DFT results

r2SCAN+rVV10 gives Pu2Br3F2 in C2/m a site-resolved magnetic moment (Pu) of 4.78 μ_B.